Within rev-vdW-DF2, the band of the symmetric N-H stretch of hydrogen-bonded NH2 bonded to Si (one mode per cell) at the reacting site after the step N-H* + MoCl5 → N-MoCl4* + HCl on β-Si3N4(0001) with 6.0 NH2 and 6.0 NH per nm² (1.5 nm² cell) (remark: such values missed their lab check in r2SCAN+rVV10; the product may have lower forms) is found to have a harmonic wavenumber of 3353 cm-1.

The band of the twist of SiH2 bonded to Cl and Si (one mode per cell) at the reacting site before the step SiH2Cl* → SiH* + HCl(g) (at two bonded surface atoms (Si-SiH2Cl and Si-H)) on otherwise H-terminated Si(110) (cell area 1.3 nm²) was studied in r2SCAN+rVV10, where its harmonic wavenumber equals 698 cm-1 and its harmonic wavenumber with D in place of H equals 505 cm-1.

Within r2SCAN+rVV10, the band of the bend of CH bonded to two C (the 5th highest in wavenumber of 6 such; one mode per cell) at the reacting site after the step O-H* + SiPh(OMe)3 → O-SiPh(OMe)2* + MeOH on OH-terminated amorphous SiO2 (4.1 OH nm⁻²) (cell area 1.5 nm²) (remark: such values missed their lab check in r2SCAN+rVV10; one small patch, and a learned potential made the glass; the product may have lower forms) is found to have a harmonic wavenumber of 951 cm-1 and a harmonic wavenumber with D in place of H of 776 cm-1.

An interstitial H atom next to a Mg-for-Al substitution (H_{i}–Mg_{Al}) in corundum (Al2O3) (charge +2, C1 symmetry, local vibrational mode: the 3rd highest of 3, a bend or wag of H across its bond to O) was studied in PBEsol at r2SCAN's lattice, where its harmonic wavenumber equals 1039 cm-1.